DFT results

m-hafnia, C-Si pair (C_O–Si_Hf), charge +3, spin 1/2, on the O site with 3 Hf at a mean 2.08 Å, about C1 symmetry, nucleus: Si with 4 O at 1.71 to 1.83 Å and 1 C at 1.84 Å, part of the defect, 1.84 Å from the atom with the most spin / hybrid DFT (HSE06) / net spin on the atom (in its Voronoi cell) 0.025 electrons / net s spin on the atom (in its PAW sphere) 0.006 electrons / net p spin on the atom (in its PAW sphere) 0.009 electrons / net d spin on the atom (in its PAW sphere) 0.007 electrons